Calculated properties

RPBE predicts that MoMnBa2O6 (I4/mmm) (remark: not the ground state) has a formation enthalpy of -2.20 eV/atom.
PBE+SOC predicts that Zr2CN (R-3m) ((0001) plane strained biaxially by +1.5%, remaining dimensions unchanged) has an electronic DOS in a window of about ±0.2 eV centered on the Fermi energy of 0.255 states/eV per atom and a mean Fermi velocity ⟨vF⟩ of 7.920 10⁵ m/s.